Calculated properties

formula	symmetry	case	functional	substitution energy E_sub [eV]
AuSb2	Pa-3	lead-for-antimony substitution (Pb_Sb), 1 of 16 replaced	DFT (PBEsol)	0.17